First-principles data

AlTaTi (P4/nmm, tetragonal), using the MgTiTa cell parameters
functional: GGA-PBEsol
resistivity times mean free path, ρλ (along c): 28.60 10⁻¹⁶ Ω m²